DFT results

Calculations on the gas-phase reaction Ta(iBu)Cl4 → TaHCl4 + Me2C=CH2 with ωB97M(2)//PBE0-D3(BJ) (remark: not checked against measurements; the saddle lies below the separated products) yield an enthalpy of activation, ΔH‡, at T = 298 K for one step of 79.4 kJ mol⁻¹.
With B2GP-PLYP-D3(BJ)//ωB97X-D3(BJ), we obtain for the gas-phase dissociative electron attachment e⁻ + PhPO3H2 → C6H6O3P⁻ (SMILES [O]P(=O)(O)c1ccccc1) + H (parent molecule: phenylphosphonic acid) (remark: not checked against measurements) a thermochemical threshold at 0 K of 0.54 eV.
Calculations on the gas-phase ligand exchange Ni(CH2CHCH2)2 + AlCl3 → Ni(CH2CHCH2)Cl + Al(CH2CHCH2)Cl2 with ωB97M-V//ωB97X-D3(BJ) (remark: not checked against measurements) yield a heat of reaction ΔH at 298 K of 109.7 kJ mol⁻¹, a reaction Gibbs energy Δ_rG at 100 °C and 1 bar of 91.4 kJ mol⁻¹, a reaction Gibbs energy Δ_rG at 200 °C and 1 bar of 87.2 kJ mol⁻¹, a reaction Gibbs energy Δ_rG at 300 °C and 1 bar of 83.1 kJ mol⁻¹ and a reaction Gibbs energy Δ_rG at 400 °C and 1 bar of 79.0 kJ mol⁻¹.
Calculations on an O atom (bonded to 1 In, 1 Ga and 1 Zn at 1.96 to 2.03 Å) in InGaZnO4 (amorphous, low density, 5.24 g/cm³) (no defects, quench #2) with LAK on r2SCAN geometries (remark: such values missed their lab check; a learned potential made the glass) yield a C_Q (e²qQ/h) of ¹⁷O of -3.55 MHz.
Calculations on a substitutional N impurity at a lattice site 4.6 Å beneath the (110) surface of Ta (structural relaxation displaces nitrogen from the site) with BEEF-vdW on rescaled rev-vdW-DF2 geometries (remark: the same calculation in rev-vdW-DF2 missed its lab check on pure metals) yield a formation energy of substitutional N at the Ta site relative to NH3(g) − 3/2 H2(g) and Ta(s) of 1.01 eV.
With PBEsol ΔSCF on r2SCAN+rVV10 geometries, we obtain for a surface Si atom (bonded to 2 Si and 4 Ti, and to B of the adsorbate; 0.1 Å below the adsorbate-free surface's top heavy atom) beside intact adsorbed BCl3 on clean C54-TiSi2(001) slab (surface concentration Γ = 0.64 nm⁻²) (remark: its lab check passed, but had no case like this; the thin slab distorts; the surface is metastable, as it has a lower form) a Si 2p3/2 core-electron binding energy (CEBE) from E_F on a scale anchored to one measured line of 99.11 eV and a Si 2p3/2 binding energy shift relative to the substrate peak of -0.05 eV.
With optB88-vdW//rev-vdW-DF2, we obtain for the elementary step N2H4* → NH2NH* + H* on EtCp-covered Ru(0001) (1.3 EtCp nm⁻²) (slab cell with a surface area of 1.59 nm²) (remark: the same calculation in rev-vdW-DF2 missed its lab check on clean surfaces' barriers; the clean surface's cell may differ in width) a change in apparent activation energy relative to the clean surface, both measured from the gas phase of 0.26 eV.
With r2SCAN+rVV10, we obtain for N in place of O at the 180° domain wall on (010) in polar orthorhombic (Pca21) ZrO2 (with the tetragonal pattern reversed and the polar layers in register, which is locally Pbca, charge -1, defect at (0.25, 0.25, 0.25) of the non-polar parent's cell, 4-fold O site, one defect per 54 Å² of wall) a shortest bond distance around N at the energetically preferred domain-wall site of 2.10 Å, a net atomic charge of N from Bader analysis, most stable site at the DW of -1.67 e, a distance from N to its nearest bonded neighbour in the preferred domain of 2.10 Å and a QTAIM (Bader) net charge of N in its favored domain of -1.68 e.
Calculations on oxygen vacancy in amorphous indium–zinc oxide (In:Zn atomic ratio 1:5) (average over samples) with HSE06 (relaxed in HSE06) + transition-state theory with r2SCAN prefactors (remark: a learned potential made the glass; not checked against measurements) yield a log D (base 10, D in cm²/s) for the +2 charge state at 100 °C of -18.4, a log D (base 10, D in cm²/s) for the +2 charge state at 200 °C of -14.7, a log D (base 10, D in cm²/s) for the +2 charge state at 300 °C of -12.3 and a log D (base 10, D in cm²/s) for the +2 charge state at 400 °C of -10.6.
Calculations on polar o-Hf0.5Zr0.5O2 co-doped on the cation sublattice with Ge (3.12%) and Ti (3.12%) (zero pressure, one Hf15Zr15GeTiO64 SQS) with r2SCAN+rVV10 (remark: not checked against measurements) yield a lattice constant a of 5.260 Å, a b lattice parameter of 5.020 Å and a lattice parameter c of 5.050 Å.
With PBE0-D3(BJ)/SMD//B3LYP-D4, we obtain for the reaction of Si(NH2)3-NH2 (Si3N4 cluster model) with two HF in water to break the Si–N bond (reactants plus 3 explicit H2O, preformed etchant complex conc. 1 M, associative mechanism) (remark: this method missed its lab check; the change with temperature is unreliable; ωB97M-V's Si-N barriers are far below those from measured etch rates) a log10 of the Eyring rate constant per bond (s⁻¹) at 80 °C and 1 M preassociated etchant of 6.8.
Calculations on a surface Si atom (bonded to 4 O, and to Cl of the adsorbate; 1.5 Å below the adsorbate-free surface's top heavy atom) beside intact adsorbed AlMe2Cl on SiO2 (amorphous, dried, strained and exposed Si, free OH: 1.4/nm²) (surface concentration Γ = 0.69 nm⁻²) with r2SCAN on r2SCAN+rVV10 geometries (remark: one small patch, and a learned potential made the glass; the surface is metastable, as it has a lower form; at best metastable, as a reacted form is lower) yield a net Bader charge of the silicon atom in the ground state of 3.17 e and a Q_Bader of Si (final state, incl. core-hole charge) of 3.11 e.
Calculations on one impact of a neutral 6.8 eV Xe atom on Pt(111) without adsorbates (polar angle of incidence 45°, impact parameters of 1.40 Å and 1.12 Å with respect to two first-layer Pt atoms, surface temperature 0 K) with r2SCAN molecular dynamics (remark: not checked against measurements; one trajectory, not a mean) yield a number of unhealed bond breaks in the slab of 0.00.
With PBE0-D3(BJ)//ωB97X-D3(BJ), we obtain for the gas-phase dissociative electron attachment e⁻ + BCl3(NCMe) → BCl2(NCMe)⁻ + Cl (NCMe: acetonitrile) (remark: not checked against measurements) a thermochemical threshold at 0 K of 2.06 eV.
With rev-vdW-DF2, we obtain for atomic C on the Ir(111) surface (1.7 C atoms/nm², most stable site) a Δz of C from the topmost clean-surface atoms (positive outward) of 1.07 Å, a nearest C–Ir separation of 1.95 Å and a C Bader charge of -0.40 e.
Calculations on polar orthorhombic (Pca21) HfO2 with Al on 12.5% of the cation sites, Ce on 6.25% of the cation sites and compensating vacancies on 3.12% of the O sites (stress-free, one quasi-random Hf26Al4Ce2O62 cell) with r2SCAN (remark: not checked against measurements) yield a lattice constant a of 5.256 Å, a b lattice parameter of 4.988 Å and a lattice parameter c of 5.069 Å.
With r2SCAN, we obtain for oxygen vacancy in 4:1:1 amorphous In-Ga-Zn oxide (In:Ga:Zn cation ratio) (realization no. 4 of the 174-atom cell) (remark: a learned potential made the glass; not checked against measurements; the RPA puts such levels lower in energy; corrected for the glass's own relaxation) an energy of the conduction band minimum relative to the (+2/0) transition level, between each charge state's most favourable site of -0.84 eV.
Calculations on an O atom (bonded to 1 In, 2 Ga and 1 Zn; 3.24 Å from the defect) at an O vacancy (charge +2; the missing O was bonded to 3 In and 1 Zn; nearest metals In at 2.1 Å, In at 2.4 Å, Zn at 2.5 Å, In at 2.8 Å and Zn at 3.1 Å) in amorphous 2:1:1 indium-gallium-zinc oxide with HSE06 on r2SCAN geometries (remark: such values missed their lab check; a learned potential made the glass; includes a lasting rearrangement of the glass) yield a C_Q (e²qQ/h) of ¹⁷O of -3.90 MHz.
With HISS, we obtain for a Si dangling bond (backed by two Si and one O) with added H near the interface of HfO2/SiO2 on Si(001) (0.6 Å into the Si from interface 1, the upper (001) face of Si against SiO2) (remark: one site in one model; a lower structure may be missing; the same calculation in HSE06 missed its lab check) a reaction energy ΔE for passivation with a reservoir of H2 molecules (Fermi level in the middle of the silicon band gap, negative when exothermic) of -1.34 eV.
With LAK on r2SCAN geometries, we obtain for an O atom (bonded to 1 Ga and 3 Zn; 2.94 Å from the defect) at an O vacancy holding one H (charge -1; as H on metal; the missing O was bonded to 1 In and 2 Zn; nearest metals Zn at 1.6 Å, Zn at 1.9 Å, In at 2.0 Å, Zn at 3.0 Å and Zn at 3.1 Å) in amorphous 1:1:2 indium-gallium-zinc oxide (remark: such values missed their lab check; a learned potential made the glass; it may ionize in a larger cell; metals trap two of the electrons, and in HSE06 such forms are almost never as stable as charge +1) a C_Q (e²qQ/h) of ¹⁷O of -1.07 MHz.
With optB88-vdW//rev-vdW-DF2, we obtain for O abstraction from adsorbed cyclo[CH(O)CHCHCHCH] by the Mo(321) surface to form Cp(ads) and O(ads) (remark: not checked against measurements) a ΔE of reaction with adsorbates at infinite separation of -1.93 eV.
With r2SCAN + one-dimensional multiphonon theory with HSE06 coupling, we obtain for interstitial Ta in monoclinic HfO2 (space group P21/c) (net spin 1 μB at charge +4 and 0 μB at charge +3) (remark: the spin is unsure; other routes probably dominate; such values missed their lab check badly, and real capture can be far faster) a direct multiphonon-emission cross section for conduction-band electron capture at room temperature, q = +4 of 2.2e-20 cm².
Calculations on a single Ga atom on free-standing graphene with an N-doped divacancy (4 rim C atoms replaced by N) with r2SCAN+rVV10 (remark: this method missed its lab check) yield an E_bind at the most favourable binding site, free-atom reference, positive when bound of 5.36 eV, an energy relative to bulk Ga at its deepest site of -2.33 eV and a ΔE_min (ref. adatom on pristine sheet) of -4.37 eV.
Calculations on adsorbed OH on clean Pnma NiSi(010), with b the shortest cell edge (intact molecule, surface coverage 0.89 nm^-2) with RPBE (remark: not checked against measurements; the thin slab distorts; the surface is metastable, as it has a lower form) yield a binding energy to the surface (negative if bound) of -3.98 eV.
With HSE06 + Boltzmann transport with a constant mean free path, we obtain for Nb7B6C3 (space group Cmmm) (r²SCAN meta-GGA geometry, axes labelled b, c, a from longest to shortest) (remark: not checked against measurements) an orbital magnetoresistance with the field perpendicular to the current (three-axis average, field × mean free path = 100 T nm) of 5.8 %, an orbital magnetoresistance with the field perpendicular to the current (three-axis average, field × mean free path = 1000 T nm) of 120 %, a three-axis-averaged longitudinal orbital magnetoresistance at Bλ = 100 T·nm of 2.8 % and a three-axis-averaged longitudinal orbital magnetoresistance at Bλ = 1000 T·nm of 31 %.
Calculations on a (11-20)-cut slab of B4 (wurtzite, P63mc) GaN with 10 cationic layers and vacuum on both sides (uncapped, biaxial strain: -2%) with r2SCAN+rVV10 (remark: not checked against measurements) yield an in-plane stress σ along the 5.08 Å cell vector (bulk reference at the same strain, + tensile, − compressive) of -8.76 GPa, a bulk in-plane stress normal to the 5.08 Å cell axis at the film's strain (negative if compressive) of -7.40 GPa, an absolute in-plane shear stress of the equally strained bulk along the 5.08 Å lattice vector of 0.00 GPa, a diagonal component of the surface stress tensor along the 5.08 Å cell edge (tension positive) of -0.07 N/m, a surface stress ⊥ 5.08 Å cell edge (+ tensile, − compressive) of 0.20 N/m and an abs. shear surface stress (along the 5.08 Å cell axis) of 0.00 N/m.
With r2SCAN+rVV10, we obtain for the reaction Hf-O + H2O → Hf-OH + H-O of one molecule with one Hf-O bond in non-crystalline Hf2Si2O5N2 (at one 2.02 Å bond picked for a low transition state, with the attacked Hf bonded to 3 O and 2 N, and the leaving O to 3 Hf at angles of 122° and 133° to the bond, at the transition state) (remark: a learned potential made the glass; other bonds change too; the attacked bond doesn't fully break) a net atomic charge on the attacked Hf (Bader) of 2.54 e, a partial charge (Bader) on the leaving O of -1.31 e, a Bader charge of the oxygen from the molecule of -1.34 e and an AIM charge on the hydrogen atom being transferred of 0.63 e.
With RPBE//r2SCAN+rVV10, we obtain for the reaction Br* + H* → HBr(g) (recombinative desorption) at an atom of a step's edge and a top atom bonded to it (Si-Br and C-H) on otherwise H-terminated 4H-SiC(000-1) with bilayer steps (in-plane supercell area 2.62 nm²) (remark: not checked against measurements) an energy change of reaction, final state = separated products of 3.14 eV, a ΔE_rxn (adsorbed products, before desorption) of 3.30 eV and an energy cost of desorbing the gaseous product from the surface of -0.16 eV.
Calculations on a Si atom (bonded to 2 H and I, and to N of the surface) of intact adsorbed SiH2I2 on amorphous Si3N4 with NH2 and NH surface densities of 4.3 and 4.3 nm⁻², respectively (surface concentration Γ = 0.86 nm⁻²) with r2SCAN+rVV10 (remark: one small patch, and a learned potential made the glass; the surface is metastable, as it has a lower form; partly dissociated, with a bond stretched by over 18%) yield a bonded Si–H distance of 1.47 Å, a bonded Si–I distance of 2.45 Å, a d(Si–N_surf) of 1.88 Å and a height above the topmost non-hydrogen atom of the adsorbate-free surface of 0.4 Å.
With RPBE//r2SCAN+rVV10, we obtain for the reaction CH3* + H* → CH4(g) (recombinative desorption) at two neighbouring rebonded atoms at a step's foot (Si-CH3 and Ge-H) on otherwise Cl-covered Si(001)-(2×1) with SB steps (rebonded) (in-plane supercell area 4.73 nm²) (remark: not checked against measurements) an energy change of reaction, final state = separated products of 1.39 eV, a ΔE_rxn (adsorbed products, before desorption) of 1.34 eV and an energy cost of desorbing the gaseous product from the surface of 0.04 eV.
With LDA on r2SCAN geometries, we obtain for 1/3[-12-10](10-10) slip in beryllium oxide (BeO) (space group P6_3mc) (1.55 Å between the planes across the cut, both in-plane directions shortened by 2%) (remark: not checked against measurements) a γ_us (normal and lateral relaxation) of 2605 mJ/m².
Calculations on interstitial fluorine in amorphous indium gallium zinc oxide (In:Ga:Zn = 2:1:2) (fluoride site at q = -1, bond lengths F–Zn 2.03 and 2.48 Å, F–In 2.26 Å, E_F at the CBM, referenced to ½F2) with r2SCAN (remark: a learned potential made the glass; not checked against measurements; one site in one model) yield a formation energy of the defect in the -1 charge state of -2.85 eV.